Crystal  Space group  System  Theory  Remark  Surface energy [J/m2]
CuNbO3(010) surface  P-1  thickness t = 18.0 Å  BEEF-vdW  doubtful: it includes the strain energy of another functional's geometry  0.6
Hf4N4V(110) surface  I4/m  thickness t = 14.6 Å  r2SCAN+SOC  doubtful: it includes the strain energy of another functional's geometry  2.9
Rh2TaZn(100) surface  I4/mmm  thickness t = 10.2 Å  PBEsol  -  2.6
Li3O4Os(010) surface  C2/m  thickness t = 5.8 Å  PBEsol  not the ground state; doubtful: the cell isn't fully relaxed  1.2
La2OS2  Cmc21  (010) surface, 22.9 Å film  PBEsol  -  0.8
LuO2Sc(11-20) surface  R-3m  thickness t = 5.2 Å  r2SCAN+rVV10  -  1.5
BaInPd(001) surface  C2/m  thickness t = 22.8 Å  vdW-DF2  doubtful: it includes the strain energy of another functional's geometry  0.4
CdSe4TeZn4(010) surface  Imm2  thickness t = 4.1 Å  LDA  doubtful: it includes the strain energy of another functional's geometry  0.4
ScZrIn  P63/mmc  (10-10) surface, 4.3 Å film  PBEsol  -  1.5
MnNiSn(11-20) surface  P63/mmc  thickness t = 6.5 Å  HSE06  doubtful: it includes the strain energy of another functional's geometry  1.1
D023 Ag3Mg(100) surface  -  thickness t = 4.1 Å  HSE06  doubtful: it includes the strain energy of another functional's geometry  0.9
Hf6In5Sb  Cmmm  (010) surface, 19.8 Å film  HSE06  doubtful: it includes the strain energy of another functional's geometry  1.3
AuCu5Pt6(010) surface  Immm  thickness t = 10.9 Å  GAM  doubtful: it includes the strain energy of another functional's geometry  1.6
CoRu3Sc4(100) surface  I4/mmm  thickness t = 6.7 Å  SevenNet-0 (machine-learned potential)  -  1.8
MgPd5Zn2  I4/mmm  (100) surface, 4.1 Å film  PET-OMAD-S (machine-learned potential)  -  1.5
Al3Ru2(101) surface  I4/mmm  thickness t = 6.0 Å  PBEsol  -  2.7
GeMoSi(100) surface  P4/nmm  thickness t = 8.5 Å  HISS  doubtful: it includes the strain energy of another functional's geometry  2.4
C2HfTa(100) surface  P4/nmm  thickness t = 8.0 Å  HSE12s  doubtful: it includes the strain energy of another functional's geometry  3.8
MgN4WZn2(100) surface  I-42m  thickness t = 11.7 Å  LDA  doubtful: it includes the strain energy of another functional's geometry  2.4
Sn5Se4  P21/c  (010) surface, 11.4 Å film  PBEsol  -  0.4
MoNb2Ti(110) surface  F-43m  thickness t = 6.8 Å  LDA  doubtful: it includes the strain energy of another functional's geometry  2.5
Sc4SiZn3(10-10) surface  R-3m  thickness t = 4.0 Å  r2SCAN  -  1.4
CuIn4Pt2(11-20) surface  R-3m  thickness t = 10.7 Å  PBEsol  -  1.0
BaCu2HfSe4(001) surface  I222  thickness t = 12.7 Å  PBEsol  -  0.2
Ga2InN4Sc(010) surface  C2/m  thickness t = 6.3 Å  PBEsol  -  1.8
AgCuTeO  P4/nmm  (100) surface, 3.8 Å film  MACE-MPA-0 (machine-learned potential)  -  0.3
Al3As2Sb(10-10) surface  P63mc  thickness t = 7.1 Å  HSE06  -  0.6
Ge2Y3(100) surface  P4/mbm  thickness t = 7.5 Å  SevenNet-l3i5 (machine-learned potential)  -  1.0
PdPtScZr(110) surface  F-43m  thickness t = 4.6 Å  MS1  doubtful: it includes the strain energy of another functional's geometry  1.3
Ni5Ga4Al  P4/mmm  (101) surface, 8.5 Å film  HSE12s  doubtful: it includes the strain energy of another functional's geometry  2.1
MgSrZn(11-20) surface  P-6m2  thickness t = 9.6 Å  PBEsol  -  0.7
GeIr(110) surface  Pnma  thickness t = 4.5 Å  PET-MAD-S 1.6 (machine-learned potential)  -  1.7